According to r2SCAN meta-GGA, CaCoSi in P4/nmm has a theoretical density of 3.86 g/cc, a formation energy ΔEcp relative to the most competing phases of 8 meV per atom, a cohesive energy Ec of 4.30 eV atom⁻¹ and a N(EF) of 0.43 per eV per atom.
Measurements on K2PtCl6 (Fm-3m) find a density of 3.499 g/cm³ (cubic, 297 K). At the r2SCAN+rVV10 level, antifluorite K2PtCl6 shows a theoretical density of 3.58 g/cc, a formation energy ΔEcp relative to the most competing phases of -145 meV per atom and a cohesive energy Ec of 3.28 eV atom⁻¹.
At the r2SCAN meta-GGA level, PbB2O3F2 in P31m shows a theoretical density of 6.24 g/cc, a formation energy ΔEcp relative to the most competing phases of -24 meV per atom and a cohesive energy Ec of 5.78 eV atom⁻¹.
According to r2SCAN meta-GGA, TcSeS in F-43m has a theoretical density of 6.10 g/cc, a formation energy ΔEcp relative to the most competing phases of -3 meV per atom and a cohesive energy Ec of 4.59 eV atom⁻¹.
According to r2SCAN meta-GGA, ScSn2 in I4_1/amd has a theoretical density of 6.64 g/cc, a formation energy ΔEcp relative to the most competing phases of -10 meV per atom, a cohesive energy Ec of 3.99 eV atom⁻¹ and a N(EF) of 0.47 per eV per atom.
According to r2SCAN meta-GGA, NaLuSiO4 in Pnma has a theoretical density of 5.45 g/cc, a formation energy ΔEcp relative to the most competing phases of -31 meV per atom and a cohesive energy Ec of 6.26 eV atom⁻¹.
At the r2SCAN meta-GGA level, Ba2PbBrCl5 in Cm shows a theoretical density of 4.18 g/cc, a formation energy ΔEcp relative to the most competing phases of 26 meV per atom and a cohesive energy Ec of 3.99 eV atom⁻¹.
At the DFT (PBEsol) level, Ca2HgN in P-3m1 shows a theoretical density of 5.78 g/cc and a N(EF) of 0.39 per eV per atom.